Compound	Space group	System	Theory	Remark	Result
triiron aluminide	-	slab cut parallel to the (10-10) plane, thickness ≈ 9 Å, indexed as {10-10} in the underlying hexagonal cell, Ru substituted for the outermost Fe	DFT (PBEsol)	-	work function 4.68 eV
ZrTiSe2Te2	-	sheet	r2SCAN+D3(BJ)	-	density of states within about 0.4 eV of the Fermi level 0.309 states/eV per atom
CaIrO3-type magnesium metasilicate	-	C_Si center, 1 out of 6	hybrid DFT (HSE06)	doubtful: it includes the strain energy of another functional's geometry	substitution energy 7.20 eV
NaSe	P63/mmc	(11-20) surface, 7.0 Å film	DFT (r2SCAN)	-	calculated band gap 0.99 eV
Sr2Rh4ZnGa3	C222	-	DFT (PBEsol)	-	density of states within about 0.4 eV of the Fermi level 0.368 states/eV per atom
Y3AlC3	Pmma	Ga substituting for Al, 1 in 4	DFT (PBEsol)	-	substitution energy -0.15 eV
Co2Si	Pnma	-	hybrid DFT (HSE06)	doubtful: the cells may be in different spin or electronic states, so their differences needn't come from the stated change	density of states within about 0.4 eV of the Fermi level 0.300 states/eV per atom; spin polarisation near the Fermi level -25.42 %; largest spin moment on one atom 1.372 μB
TaNb2O6 (001) surface	P4_2/mnm	13.1 Å thick	hybrid DFT (HSE06)	-	work function 3.11 eV
RhNiP (100) surface	P4/nmm	6.9 Å thick	DFT (LDA)	-	density of states within about 0.2 eV of the Fermi level 0.492 states/eV per atom
Ca6Mg5Al (100) surface	Immm	8.2 Å thick	MVS	-	density of states within about 0.2 eV of the Fermi level 0.739 states/eV per atom
La2Ir4AlSn3	P-4m2	neutral Al_Ir center (site 3 of 3), 30 atoms per supercell	OFR2	-	density of states within about 0.4 eV of the Fermi level 0.529 states/eV per atom
Ti4AgAl5 (110) surface	P4/mmm	6.0 Å thick	r2SCAN+D3(BJ)	-	density of states within about 0.2 eV of the Fermi level 0.996 states/eV per atom
Cd6S5Se	P2/m	Br_S center (site 3 of 3), 1 out of 10	hybrid DFT (HSE06)	doubtful: it includes the strain energy of another functional's geometry	substitution energy 0.02 eV
VGe2O6 (001) surface	C2/c	7.8 Å thick	HSE12s	doubtful: the run may have ended in a false, metastable or unconverged electronic or spin state	calculated band gap 0.00 eV
PbSnRu2O6	R3	Cr_Ru center (site 1 of 2), 1 out of 6	r2SCAN+rVV10	-	substitution energy -3.73 eV
MgIn2	I4/mmm	Pb_Mg center, 1 out of 9	DFT (LDA)	-	density of states within about 0.4 eV of the Fermi level 0.431 states/eV per atom
ScTeSe4	C2/m	isolated sheet, N = 2 layers	HSE12s+SOC	-	density of states within about 0.2 eV of the Fermi level 0.405 states/eV per atom
D019 MoIr3	-	Zn_Ir center, 1 out of 18	DFT (PBEsol)	-	substitution energy 0.81 eV
dimolybdenum carbide	P-31m	-	hybrid DFT (HSE06)	-	density of states within about 0.4 eV of the Fermi level 0.503 states/eV per atom
ordered Mg0.4Cd0.4Hg0.2Te (100) surface	Imm2	6.9 Å thick	WC	-	ionization energy 5.39 eV
PdCu19	P4/mmm	Li_Cu center (site 3 of 8), 5.26% Li doping	hybrid DFT (HSE06)	-	density of states within about 0.4 eV of the Fermi level 0.234 states/eV per atom
KNa2Au3P2	R-3m	-	PET-OMAD-S+D3(BJ) (machine-learned potential)	-	elastic constant C44 18.61 GPa; highest zone-centre vibration of the computed cell 373.7 cm⁻¹; Poisson's ratio (Hill average) 0.322; longitudinal speed of sound in a polycrystal 3.040 km/s; transverse speed of sound in a polycrystal 1.559 km/s; elastic Debye temperature 187.9 K
YAsS4	P-1	isolated sheet, N = 2 layers	r2SCAN+D3(BJ)	-	electron affinity 4.94 eV
NbCu2 (101) surface	I4/mmm	10.5 Å thick	optB86b-vdW	-	density of states within about 0.2 eV of the Fermi level 0.666 states/eV per atom